Simulation summary

At the DFT-r2SCAN level, Sr2MnSbO6 [I4/mmm, tetragonal] shows a maximum local moment m_max of 3.26 μ_B, a net magnetization of 0.37 T and an energetic preference for ferromagnetism over the lowest-lying alternative ordering of 23 meV per magnetic atom. According to diffusion Monte Carlo on cohesion (with LDA's fixed nodes, against r2SCAN), As2O5 [C2/c, monoclinic] has a DMC correction to the cohesive energy of 0.06 eV atom⁻¹. According to r2SCAN+rVV10, CsMgI3 [P63/mmc] has an enthalpy of formation of -1.48 eV atom⁻¹. Measurements on FeF2 (rutile, P42/mnm) find a density of 4.28 g/cm³. According to r2SCAN+U+rVV10, FeF2 [P2/m] has a D_calc of 4.30 g/cc. According to DFT-r2SCAN, NaMn2CuAs2 [Pmmn, orthorhombic] has a magnetic moment per atom of 0.00 μB/atom. According to DFT-PBE, Rb2CoS3 [C2/m, monoclinic] (compare: mixture) has a DFT-PBE atomic volume of 30.38 Å³ per atom, a GGA-PBE formation energy E_form of -0.703 eV atom⁻¹ and a max. atomic moment μ_max (PBE) of 2.03 μ_B. Experiment gives La3Al (hexagonal, P63/mmc) a density of 5.971 g/cm³ (X-ray density). According to DFT-r2SCAN, La3Al [P63/mmc] has a D_calc of 5.93 g/cc, an E_hull (compound itself excluded from the hull) of 42 meV per atom, a cohesive energy Ec of 4.06 eV atom⁻¹ and an electronic density of states at the Fermi level N(EF) of 1.20 per eV per atom. According to r2SCANh, BaAgSeF [P4/nmm] has a cell volume per atom of 22.4 Å³ per atom.